We ran PBEsol+D3(BJ) on GaBBi<sub>2</sub> [P3m1] (+0.8% biaxial strain in the (0001) plane) and found that its density of states within about 0.2 eV of the Fermi level is 0.226 states/eV per atom.
When tetragonal Nb<sub>4</sub>N<sub>3</sub> (-0.75% biaxial strain in the (110) plane) is calculated with PBE, the density of states within about 0.2 eV of the Fermi level is 0.403 states/eV per atom, the energy relative to the unstrained cell is 2.389 meV/atom and the mean in-plane stress, positive in tension is -4.028 GPa.
When 1T-HfSe<sub>2</sub> [P-3m1] (-0.8% biaxial strain in the (0001) plane) is calculated with optB88-vdW, the volume is 25.1 Å³/atom.
We ran r2SCAN on a sheet of GaSe (+1.5% uniaxial strain along a shortest lattice vector) and found that its electron affinity is 3.70 eV.
We ran LDA+U on Li<sub>2</sub>FeO<sub>3</sub> [Cmc2<sub>1</sub>] (+1% biaxial strain in the (100) plane) and found that its largest spin moment on one atom is 3.338 μB.
We ran PBE on Co<sub>3</sub>Ni<sub>2</sub>Si<sub>10</sub> [Immm] (+1.2% uniaxial strain along [100]) and found that its volume is 13.0 Å³/atom.
When tetragonal PbTiO<sub>3</sub> (+2% biaxial strain in the (001) plane, other dimensions held) is calculated with PET-OMat-S (machine-learned potential) (remark: doubtful: it relaxed to a cell whose proportions differ from the given one's by over 8%), the energy relative to the unstrained cell is 8.496 meV/atom and the mean in-plane stress, positive in tension is 4.563 GPa.
We ran r2SCAN on IrCu [Pm-3m] (remark: doubtful) and found that its density of states within about 0.2 eV of the Fermi level is 0.821 states/eV per atom and its largest spin moment on one atom is 0.730 μB.